First-principles data

Formula & Symmetry & System & Theory & Remark & S 2p binding-energy shift from the defect-free crystal in the initial-state approximation (average of 4 atoms 2.2 Å from the defect center) [eV] & Zn 2p binding-energy shift from the defect-free crystal in the initial-state approximation (average of 12 atoms 3.7 Å from the defect center) [eV] \\
\hline
zinc-blende ZnS & F-43m & vacancy of Zn, charge -2 & DFT (r2SCAN) & such values missed their lab check, which had only other elements & -1.65 & -0.92 \\